Simulation summary

[harmonic transition-state theory on RPBE//rev-vdW-DF2] SiH₃CH₃(ads) → CH₃(ads) + SiH₃(ads) on Si-terminated MoSi₂(112) (tetragonal phase) precovered with 2.4×10¹⁴ (CH₃)₃CN per cm², surface cell area 1.65 nm² (remark: a structure isn't fully relaxed; the barrier may be too low, as DFT didn't follow the whole path): log10 of the backward rate constant in s⁻¹ (300 °C, per site at unit coverages) = -0.8, log10 of the reaction probability per collision from the gas (300 °C, if the layer doesn't block it) = -22.9